Computed values

| compound | case | functional | total number of gauche linkages in the tails [per cell] | average number of bonds to the surface [per molecule] | average O–Rh bond length (molecule–surface) [Å] |
|---|---|---|---|---|---|
| bare Rh(111) surface | ordered monolayer of the carboxylic acid C12H25NO2 (R-COOH → RCOO* + ½ H2, R = 11-aminoundecyl), molecular coverage 4.02 nm⁻², 1 per periodic cell | rev-vdW-DF2 | 0 | 2 | 2.08 |